At the HSE06 level, Ni₆SnTe₂ (100) in I4mm, No. 107 (3.7 Å thick film) shows an electron work function of 4.5 eV. According to PBEsol, Cu₆InSn (112̄0) in P6̄m2, No. 187 (8.1 Å thick film) has an electron work function of 4.4 eV.